Task: estimate the ωB97M-V/SMD//B3LYP-D4 with no outer waters result for aqueous [Au(CH2N5)(OH)]⁻ (linear, singlet, ligand bound by 1 ring N; ligand, in any protonation state: 5-aminotetrazolate).
Answer: Wiberg bond order from Au to the ligand's ring N 0.41 and Wiberg bond order from Au to hydroxide 0.41